First-principles data

| crystal | space group | case | measured | theory | remark | result |
|---|---|---|---|---|---|---|
| orthorhombic CrZnScO₄ | Imma | neutral V(Sc) defect, 28-atom supercell, referenced to the pure elements | - | DFT-PBEsol | - | E_f 8.30 eV |
| orthorhombic ZnO | Pnma | (001)-oriented surface, 13.0 Å thick film | - | r2SCAN+D3(BJ) | - | surface energy 0.85 J m-2 |
| zinc-blende BeSe | F-43m | Pt(Be) defect, 1 in every 27 substituted | undoped BeSe (F-43m): band gap = 4.0 eV | DFT-r2SCAN | - | calculated largest energy gap near the Fermi level 1.753 eV; calculated HOMO-LUMO energy gap ΔE_HL 0.000 eV |
| tetragonal GaCoFe | I4mm | - | - | DFT-HSE06 | - | DOS within ~0.4 eV of E_F 0.360 states/eV per atom; spin polarization near the Fermi level -50.16 %; highest spin magnetic moment among all atomic sites 3.034 Bohr magnetons |
| monoclinic HfSnSi₂O₇ | C2 | - | - | DFT-r2SCAN | - | calculated largest energy gap near the Fermi level 3.425 eV; calculated HOMO-LUMO energy gap ΔE_HL 3.425 eV |
| chalcopyrite GaAgS₂ | - | W(Ga) defect, 1 in every 10 substituted | - | DFT (LDA) | doubtful: it includes the strain energy of another functional's geometry | ΔE_sub 2.94 eV |
| Au2Al | - | (110) film, about 10 Å thick, with Ag for the outermost Au | - | DFT-PBEsol | - | calculated band gap E_g 0.00 eV |
| triclinic Ga₅AlN₅P | P1 | - | - | DFT-HSE06 | - | ρ 5.288 g/cc; mean nearest-neighbor separation 1.965 Å; unit-cell parameter a 5.677 Å; cell parameter along the b axis 5.680 Å; cell parameter along the c axis 6.260 Å; mean interatomic distance between aluminum and its 3 nearest neighbouring atoms 1.890 Å |
| CsNaPo | P4/nmm | - | - | PET-MAD-S 1.6 (machine-learned potential) | - | c44 6.07 GPa; isotropic Poisson ratio (VRH) 0.279; longitudinal wave speed c_L in a polycrystal 2.157 km/s; aggregate shear-wave velocity V_S 1.195 km/s; Debye temperature from elastic constants 113.5 K |
| tetragonal InCo₂Hf₂ | P4/mbm | - | - | PET-OMat-S (machine-learned potential) | without LO-TO splitting | ω_max(Γ) 230 1/cm |
| cubic NbRb₂Cl₆ | Fm-3m | O(Cl) defect, 1 in every 24 substituted | - | DFT-r2SCAN | - | ΔE_sub -1.79 eV |
| rhombohedral NiCoMo₂Si₂ | R3m | Sn(Si) defect (4-fold site), 1 in every 8 substituted | - | DFT-r2SCAN | - | unit-cell parameter a 3.896 Å; cell parameter along the c axis 19.82 Å; mean dopant–neighbour distance over the 4 closest atoms 2.510 Å; relative change in volume per atom 2.705 % |